Task: estimate the r²SCAN result for TlBiCdF₆ (space group P3̄1c).
Answer: Cd–F nearest-neighbor distance 2.24 Å, Bi–F nearest-neighbor distance 2.27 Å and Tl–F nearest-neighbor distance 2.80 Å

Task: estimate the r²SCAN result for USbAs (space group P4/nmm).
Answer: absolute value of the nuclear quadrupole coupling constant of arsenic 27.6 MHz and maximum arsenic nuclear quadrupole resonance (NQR) frequency 15.9 MHz